[HSE06 hybrid DFT] CuBiS2 (space group Fdd2), (100) surface, 9.5 Å film: electron affinity = 3.46 eV
[DFT (PBEsol)] orthorhombic MoPt2Ge3 (space group #26), neutral V_Ge center (next to 2 Ge, 2 Mo and 4 Pt), 24-atom cell: density of states within about 0.4 eV of the Fermi level = 0.379 states/eV per atom
[r2SCAN meta-GGA] monoclinic MgLa2Pt2Al3 (space group #8): formation energy = -0.93 eV per atom
[PET-OMat-S (machine-learned potential)] LaPdSi (space group P63/mmc): lowest optical phonon at the zone centre (negative if imaginary) = 62.70 cm⁻¹
[r2SCAN meta-GGA] BeZnGe2N4 (space group I-4), Pb substituting for Ge (site 2 of 2), 1 in 10: lattice constant a = 4.388 Å, lattice constant c = 8.717 Å, mean distance from the doped site to its 4 nearest neighbours = 2.144 Å, change in volume per atom = 2.514 %
[PET-OMat-S (machine-learned potential)] bridgmanite (MgSiO3), Bi_Mg center, 1 in 8: substitution energy = 7.04 eV
[r2SCAN+SOC] hexagonal IrCu3 (space group #194): density of states within about 0.4 eV of the Fermi level = 0.834 states/eV per atom
[DFT-LDA] trigonal YCu2As2(11-20) surface (space group #164), 6.0 Å film: density of states within about 0.2 eV of the Fermi level = 0.667 states/eV per atom
[HSE06 hybrid DFT] trigonal SrPtWO6(11-20) surface (space group #149), 7.9 Å film (remark: doubtful: a missing or small moment may come from starting with too little spin, or none): surface energy = 1.21 J/m²
[DFT (PBEsol)] tetragonal RbClF (space group #139): volume = 24.2 Å³ per atom
[DFT (PBEsol)] ordered InSe0.75S0.25, two-dimensional (2D) nanosheet: hole mass (harmonic mean over directions) = 3.908 m_e
[HSE06 hybrid DFT] TlSe-type In0.5Ga0.5Te (space group #140), Se_Ga center, 1 in 8: calculated gap between filled and empty levels = 0.000 eV
[DFT (PBEsol)] ramsdellite TiO2 (space group Pnma), P substituting for O (site 1 of 2), 1 in 16: substitution energy = 6.61 eV
[mBJ] tetragonal Li2BeSiTe4 (space group #82), B_Be center, 1 in 4: calculated widest gap near the Fermi level = 1.764 eV, calculated gap between filled and empty levels = 0.000 eV
[HSE06 hybrid DFT] MnPt2Se6, P_Se center (next to 1 Mn and 2 Pt) in a sheet, 1 in 18 (remark: doubtful): ionization energy = 5.82 eV
[DFT-LDA] monoclinic ordered Hg0.2Zn0.8Te (space group #8), Al_Zn center (site 2 of 4), 1 in 12 (remark: doubtful: it includes the strain energy of another functional's geometry): substitution energy = 1.03 eV
[mBEEF] Hf4ZrS9Se (space group P3m1), neutral S interstitial, 45-atom cell, from the pure elements (remark: doubtful: it includes the strain energy of another functional's geometry): formation energy = 1.63 eV
[r2SCAN+D3(BJ)-ATM] hexagonal ordered Ga0.75Al0.25Se (space group #186), neutral V_Se center (site 3 of 4), 48-atom cell, from the pure elements (remark: doubtful: it includes the strain energy of another functional's geometry): formation energy = 3.24 eV
[DFT (PBEsol)] orthorhombic Sr2Bi3 (space group #52), neutral V_Bi center (10-fold site), 40-atom cell: density of states within about 0.4 eV of the Fermi level = 0.363 states/eV per atom
[r2SCAN+rVV10] tetragonal V2Al3(110) surface (space group #83), 8.5 Å film: surface energy = 2.51 J/m²
[r2SCAN meta-GGA] Pb2RuBiO6, (001) film, about 8 Å thick (on the ordered crystal's own axes), with Sr for the outermost Pb: electron affinity = 2.52 eV
[SevenNet-0 (machine-learned potential)] β-ZrSi (space group Cmcm), Au substituting for Si, 1 in 12: substitution energy = 1.04 eV
[N12-SX] orthorhombic In5Al2N2P5 (space group #44): calculated widest gap near the Fermi level = 0.667 eV, calculated gap between filled and empty levels = 0.667 eV
[MGGAC] orthorhombic CaMgAuIn(010) surface (space group #36), 15.6 Å film: density of states within about 0.2 eV of the Fermi level = 0.406 states/eV per atom